Computed values

crystal; symmetry; theory; absorption of a small sphere in water (400 to 700 nm) [μm²/μm³]; absorption of a small sphere in water (700 to 1350 nm) [μm²/μm³]
MgHfTi intermetallic; Cmcm; DFT-r2SCAN; 13; 3.3
TiTaN2; P4/mmm; DFT-r2SCAN; 34; 0.84
Ca₂RhAu intermetallic; P4/mmm; DFT-r2SCAN; 30; 4.7
NbVMoRu intermetallic; P4mm; DFT-r2SCAN; 9.0; 2.5
Sc₆GaP₂S₃; C2/m; DFT-r2SCAN; 20; 9.5
barium palladium gold germanide (Ba₂Pd₄AuGe₃); P4̄m2; DFT-r2SCAN; 28; 6.6
Ca₅Rh₁₂Ga₇ intermetallic; R3̄m; DFT-r2SCAN; 23; 4.6
monoclinic trinickel tetraselenide; -; DFT-r2SCAN; 24; 4.8